Calculated properties

According to r²SCAN+rVV10, a neutral La vacancy in La2Rh3Co2B4 in Fmmm (33-atom cell) has a D(E) averaged from about 0.4 eV below to about 0.4 eV above E_F of 0.284 states/eV per atom. At the HSE06 level, Pb substituting for Rh in KRhTe2 in R-3m (1 in 7) shows an energy of substitution of 1.64 eV.